Formula  Symmetry  Method  Result
La5NiGe2  #55  DFT-r2SCAN  mean Bader charge (La) 1.12 e; mean Bader charge (Ni) -1.74 e; mean Bader charge (Ge) -1.92 e
SrCoWO6  #5  r2SCAN+U  mean Bader basin volume (Sr) 17.5 Å³; mean Bader basin volume (Co) 6.7 Å³; mean Bader basin volume (W) 8.6 Å³; mean Bader basin volume (O) 14.3 Å³
Rb3VO2S2  Fmm2  r2SCAN+rVV10  electron density of states mass 2.5 m_e; effective density of conduction states at 300 K 9.7e+19 per cm³; distance to the next conduction band 0.35 eV; hole mass 1.7 m_e; hole density of states mass 2.7 m_e; effective density of valence states at 300 K 1.1e+20 per cm³
LaFe2SiB  #107  DFT-r2SCAN  states at the Fermi level per eV per atom of its element (La 5d) 0.88; states at the Fermi level per eV per atom of its element (La 4f) 0.076; states at the Fermi level per eV per atom of its element (Fe 3d) 0.62; states at the Fermi level per eV per atom of its element (Si 3p) 0.20; states at the Fermi level per eV per atom of its element (B 2p) 0.11
In4GaBi  #123  DFT-r2SCAN  formation energy 0.08 eV per atom
CuCrSnS4  #74  DFT-r2SCAN  nearest neighbours (Cu–S) 2.30 Å; nearest neighbours (Cr–S) 2.43 Å; nearest neighbours (Sn–S) 2.54 Å
NH4AgBr3  #115  DFT-r2SCAN  unscreened plasma energy of free electrons 3.11 eV; lowest plasmon 2.21 eV; width of clear window above plasmon 2.55 eV; plasmonic quality −ε1/ε2 at 633 nm 0.33; sunlight absorbed by an opaque piece 60 %; daylight through a 10 nm film 89 %
CrCo2Ni  R-3m  DFT-r2SCAN  quadrupole coupling size (Ni) 11.2 MHz; highest NQR line (Ni) 5.60 MHz